According to DFT (LDA), a sheet of MnSe (remark: not the ground state) has a net magnetization of 0.64 Bohr magnetons per atom.

At the DFT-PBEsol level, TiNbO₄ in Imm2 shows a net magnetization of 0.00 Bohr magnetons per atom.

According to DFT-PBE, Mn₅NiP₄ in Cmc2₁ has a net magnetization of 0.78 Bohr magnetons per atom.

At the SCAN level, Fe₂CoNi in P2/m shows a net magnetization of 2.02 Bohr magnetons per atom.

According to DFT (LDA), W₂PtReS₈ in P3m1 has a net magnetization of 0.00 Bohr magnetons per atom.

According to PBE+U, BaLaNiO₄ in Cmcm has a net magnetization of 0.14 Bohr magnetons per atom.

According to DFT-HSE06, BaMnAsBi in I-4m2 (cell parameters taken from BaMnSbBi) has a net magnetization of 0.00 Bohr magnetons per atom.

At the DFT-PBE level, Co2B in I4/mcm (+3% biaxial strain in the (001) plane) (remark: doubtful) shows a net magnetization of 0.71 Bohr magnetons per atom. Measurements on unstrained Co2B (Al2Cu type, I4/mcm) find a saturation moment per atom of 0.507 μB (bulk magnetic measurements).